When AgBiS2 (phase not stated) is measured, the density is 7.02 g/cm³ (300 K, X-ray density). DFT-r2SCAN gives AgBiS2 (C2/c, monoclinic) a D_calc of 6.77 g/cc and a cohesive energy per atom of 3.08 eV atom⁻¹.
a learned potential, harmonic, on a structure that the potential relaxed and DFT didn't gives BiInTe3 (R3m, rhombohedral) a minimum optical mode frequency at Γ from a machine-learning force field (MLFF, imaginary modes negative) of 39 1/cm, a MLIP highest zone-center phonon frequency without the non-analytical correction of 148 1/cm, a MLIP-predicted frequency of the softest cell-doubling mode (negative for an unstable mode) of 19 1/cm, a most negative phonon frequency (MLIP, 0 if no imaginary modes) of 0 1/cm, a highest phonon frequency from a machine-learned interatomic potential of 156 1/cm and a MLIP-predicted mean phonon wavenumber of 86 1/cm.
r²SCAN with independent particles and HSE06's gap, at 589 nm predicts that SrSbO3 (P21/c) has a Δn at 589 nm (for hν < direct E_g) of 0.026 and an index of refraction at λ = 589 nm (if hν is below the direct bandgap) of 2.45.
DFT-PBEsol predicts that ScRhSb (F-43m, cubic) has a volume of 20.3 Å3/atom.
DFT-r2SCAN gives Ca4MgSi2N6 (C2/m) a calculated energy band gap of 2.92 eV.
DFT-r2SCAN gives Rb3PdH3 (P4/mmm) a high-frequency dielectric constant ε_∞ (r2SCAN) of 3.93.
GW (G0W0 from r²SCAN) predicts that Ca2BCF3 (Cmce) (start: r²SCAN) has a calculated energy band gap of 2.07 eV.
r²SCAN+rVV10 gives KGeBrCl2 (Pnma, orthorhombic) a magnetic moment per atom of 0.00 μ_B/atom.
DFT-r2SCAN gives AcGaO3 (R-3c) a calculated direct gap E_g^dir of 3.97 eV.
DFT-PBE gives NaTiSb (P4/nmm, tetragonal) an E_form of -0.37 eV atom⁻¹.
DFT-HSE06 gives SrMnInH6 (F-43m, cubic) a calculated direct gap E_g^dir of 2.14 eV.
DFT-r2SCAN predicts that Li2GaAlTe4 (I-4, tetragonal) has a calculated energy band gap of 2.06 eV.